Simulation summary

r2SCAN run on Y4PtS2 (Cmcm) finished: resistivity times mean free path along worst axis = 63.2 ×10⁻¹⁶ Ω m², spin polarisation of current = -19 %
r2SCAN run on Ca6Mg5Ga (Immm) finished: resistivity times mean free path along worst axis = 17.1 ×10⁻¹⁶ Ω m²
r2SCAN run on La4GeSiN (Cmcm) finished: resistivity times mean free path along worst axis = 49.6 ×10⁻¹⁶ Ω m², spin polarisation of current = 6 %
r2SCAN+rVV10 run on Sn3Ge2Te6 (R-3m) finished: resistivity times mean free path along worst axis = 48.5 ×10⁻¹⁶ Ω m²
r2SCAN run on Hf7Co2Sn2 (Imm2) finished: resistivity times mean free path along worst axis = 75.0 ×10⁻¹⁶ Ω m²
r2SCAN+rVV10 run on Y3C (Immm) finished: resistivity times mean free path along worst axis = 64.7 ×10⁻¹⁶ Ω m²
r2SCAN run on Ca2Rh3Bi (R-3m) finished: resistivity times mean free path along worst axis = 20.8 ×10⁻¹⁶ Ω m²
r2SCAN run on La2Ni2In3 (C2/m) finished: resistivity times mean free path along worst axis = 20.3 ×10⁻¹⁶ Ω m²